| formula | system | method | remark | result |
|---|---|---|---|---|
| methylated amorphous SiO2 with 2.8 Si-CH3/nm² and 1.4 OH/nm² (model of SiOCH) | reaction [C4H9O3P]H* + MoO2Cl2 → [C4H9O3P]MoO2Cl* + HCl at a full inhibitor layer of butylphosphonic acid (bound by BuPO3H2 + OH* → PC4H10O3* + H2O; 0.7 per nm²), in-plane cell area 1.45 nm², pressure of the gas 10 Pa | transition-state theory on rev-vdW-DF2//r2SCAN+rVV10 | not checked against measurements; from a constrained structure, not a true saddle; one patch of a glass that a learned potential made; the constraint may raise the top; the slab may have a lower form; with estimated vibrations | Arrhenius activation energy of the reaction from the adsorbed state (400 °C) 0.54 eV; log10 of the rate constant of the reaction from the adsorbed state in s⁻¹ (400 °C) 9.2; log10 of the reaction probability per collision (400 °C) -2.8 |
| bare Ru(0001) surface | reaction Ru(C6H6)(chd) → C12H13Ru* + H* (by C-H scission; Ru(C6H6)(chd) = (benzene)(1,3-cyclohexadiene)ruthenium) at a full inhibitor layer of acetylacetone (enol) (bound by Hacac → C5H7O2* + ½ H2; 2.5 per nm²), less one molecule per cell,, in-plane cell area 1.57 nm², pressure of the gas 10 Pa | transition-state theory on optB88-vdW//r2SCAN+rVV10 | not checked against measurements; a spectator ligand has slipped on or left its metal; with estimated vibrations | Arrhenius activation energy of the reaction from the adsorbed state (250 °C) 0.76 eV; log10 of the rate constant of the reaction from the adsorbed state in s⁻¹ (250 °C) 5.6; log10 of the reaction probability per collision (250 °C) -3.9 |
| amorphous Si3N4, surface groups: 4.3 NH2/nm² + 4.3 NH/nm² | reaction N-H* + MoCl5 → N-MoCl4* + HCl at a full inhibitor layer of dichlorodimethylsilane (bound by SiMe2Cl2 + H* → SiC2H6Cl* + HCl; 2.6 per nm²), less one molecule per cell,, in-plane cell area 1.16 nm², pressure of the gas 10 Pa | transition-state theory on HSE06-D3(BJ)//r2SCAN+rVV10 | not checked against measurements; its edge-sharing tetrahedra may be unusually reactive; one patch of a glass that a learned potential made; the slab has a lower form; with estimated vibrations | Arrhenius activation energy of the reaction from the adsorbed state (400 °C) 1.12 eV; log10 of the rate constant of the reaction from the adsorbed state in s⁻¹ (400 °C) 4.8; log10 of the reverse rate constant in s⁻¹ (400 °C) 4.2; log10 of the reaction probability per collision (400 °C) -4.0 |
| amorphous Al2O3 with 7.2 OH per nm² | reaction [C3H7O]* + MoCl5 → Cl* + [C3H7O]MoCl4 at a full inhibitor layer of isopropanol (bound by iPrOH + OH* → C3H7O* + H2O; 3.6 per nm²), less one molecule per cell,, 1.11 nm² cell, gas at 10 Pa | transition-state theory on rev-vdW-DF2//r2SCAN+rVV10 | not checked against measurements; an unconfirmed saddle; one patch of a glass that a learned potential made; the slab has a lower form; with estimated vibrations | Arrhenius activation energy of the reaction from the adsorbed state (400 °C) 0.18 eV; log10 of the rate constant of the reaction from the adsorbed state in s⁻¹ (400 °C) 11.9; log10 of the reverse rate constant in s⁻¹ (400 °C) 8.0; log10 of the reaction probability per collision (400 °C) -2.3 |
| bare W(110) surface | reaction HfCp(NMe2)3 → C11H22HfN3* + H* (by C-H scission; HfCp(NMe2)3 = (cyclopentadienyl)tris(dimethylamido)hafnium) at a full inhibitor layer of C6H6 (bound by C6H6 → C6H5* + ½ H2; 2.7 per nm²), less one molecule per cell,, in-plane cell area 1.48 nm², pressure of the gas 10 Pa | transition-state theory on r2SCAN+rVV10 | not checked against measurements; with estimated vibrations | Arrhenius activation energy of the reaction from the adsorbed state (250 °C) 1.43 eV; log10 of the prefactor of the reaction from the adsorbed state in s⁻¹ (250 °C) 13.1; log10 of the rate constant of the reaction from the adsorbed state in s⁻¹ (250 °C) -0.7; log10 of the reverse rate constant in s⁻¹ (250 °C) -0.1; log10 of the reaction probability per collision (250 °C) -2.8 |
| bare TiN(100) slab | reaction MoF6 → MoF6* (between the inhibitors) at a full inhibitor layer of butanal (bound by butanal → C4H7O* + ½ H2; 5.6 per nm²), less one molecule per cell,, in-plane cell area 1.78 nm², pressure of the gas 10 Pa | transition-state theory on optB88-vdW//r2SCAN+rVV10 | not checked against measurements; a lower path may exist; from a constrained structure, not a true saddle; the top may be a constrained point on the way into the layer; with estimated vibrations | Arrhenius activation energy of the reaction from the adsorbed state (400 °C) 2.10 eV; log10 of the rate constant of the reaction from the adsorbed state in s⁻¹ (400 °C) -1.1; log10 of the reverse rate constant in s⁻¹ (400 °C) -0.3; log10 of the reaction probability per collision (400 °C) 0.0 |
| amorphous HfO2 with 6.7 OH/nm² | reaction O-H* + HfCp(NMe2)3 → O-Hf(C5H5)(NMe2)2* + HNMe2 (HfCp(NMe2)3 = (cyclopentadienyl)tris(dimethylamido)hafnium) at a full inhibitor layer of 3-hexyne (bound by hexyne + H* → C6H11*; 2.5 per nm²), less one molecule per cell,, in-plane cell area 1.19 nm², pressure of the gas 10 Pa | transition-state theory on optB88-vdW//r2SCAN+rVV10 | not checked against measurements; one patch of a glass that a learned potential made; with estimated vibrations | Arrhenius activation energy of the reaction from the adsorbed state (250 °C) 0.72 eV; log10 of the rate constant of the reaction from the adsorbed state in s⁻¹ (250 °C) 4.5; log10 of the reaction probability per collision (250 °C) -2.1 |